α-KrF2, element: F, hole: whole / r²SCAN, with a whole hole / first-inflection energy of the fluorine K absorption edge with a full 1s core hole: 682.1 eV / position of the first F K-edge XANES peak (full core hole): 682.4 eV / absorption cross-section at the first F K-edge peak with a full core hole: 0.852 Mb / energy of the strongest F K-edge peak (full core hole): 682.4 eV
Ag2Cu4Ta2TeSe7 [Cm] / Meep, on r²SCAN+rVV10 with the gap of HSE06 / wire grid polarizer contrast ratio at 193 nm: 41.2 dB / WGP transmittance at 193 nm: 26 %
YCrTeO6 [P-31c] / r²SCAN+U / compression modulus: 162 GPa
Hf4Ni3CuSn4 [P-43m] / r²SCAN / compression modulus: 134 GPa
ZnBe15O16 [P-4m2] / r²SCAN / shear modulus: 147 GPa / Young's modulus E: 360 GPa
Zr9N8 [I4/mmm] / r²SCAN / ρ: 7.13 g/cm³ / cohesive energy Ec: 7.10 eV atom⁻¹ / DOS at EF: 0.409 per eV per atom
In3Ir4Sb3Te6 [R3] / r²SCAN / ΔHf: -0.3 eV atom⁻¹
LuSc2Se6 [P-3m1] / r²SCAN+rVV10 / atomic volume: 26 Å³/atom
NaPtRhO4 [Imma] / r²SCAN / ρ: 7.40 g/cm³ / formation energy with respect to competing phases: 2 meV atom⁻¹ / cohesive energy Ec: 4.44 eV atom⁻¹
Sc2VB4N [R-3m] / r²SCAN / atomic volume: 9 Å³/atom
alpha-SrCN2 (011) surface [Pnma] / r²SCAN / surface energy γ: 0.4 J/m2
HgBe4I10 [P1] / r²SCAN / compression modulus: 4 GPa